Computed values

MACE-MPA-0 (machine-learned potential) predicts that TiNiTaCo6Al3 (Pmm2, no. 25) has a mean atomic volume of 12 Å3/atom. GGA-PBEsol gives the O_N defect (site 3 of 4) in TaW2N3 (P-6m2, no. 187) (16.7% O substitution) a DOS near EF (about ±0.4 eV) of 0.363 states/eV per atom. GGA-PBE predicts that B1 InN (remark: doubtful) has a GH of 95.24 GPa, a Young's modulus (Voigt–Reuss–Hill average) of 238.6 GPa, a stiffness matrix element C11 of 264.4 GPa, a stiffness matrix element C12 of 108.6 GPa, a stiffness matrix element C44 of 108.9 GPa and a Poisson's ratio (Hill) of 0.252. LDA predicts that a (11-20)-oriented ordered AlP0.5As0.5 surface (R3m, no. 160) (slab thickness = 6.0 Å) has a computed direct band gap of 0.298 eV.